DFT results

According to HSE06 on r2SCAN+rVV10 geometries, a free-standing HfO2 slab (parent phase: monoclinic P21/c, orientation: (001), cation layers: 2) (pristine surface) (remark: this method missed its lab check; it may have no barrier to the lower form; only metastable; the k-mesh can miss a band edge) has an ionisation energy I from bulk E_v at the face with higher E_vac of 8.16 eV and a depth of the bulk valence band maximum below the lower of the two surface vacuum levels of 8.15 eV.